Computed values

[ωB97M-V/SMD//B3LYP-D4] first transition state in the aqueous cleavage of the Si-P bond of SiH2(OH)-PH2 (a cluster model of phosphorus-doped silicon) by water, 3 further explicit waters, in pure water, associative path; at this point: Si-O forms and 3 H transfers: Wiberg bond order (WBO) of the silicon–phosphorus bond to the leaving group = 0.86, q_IAO(central Si) = 1.06 e, leaving-phosphorus IAO charge = -0.23 e, Wiberg bond index of the forming Si–O bond = 0.49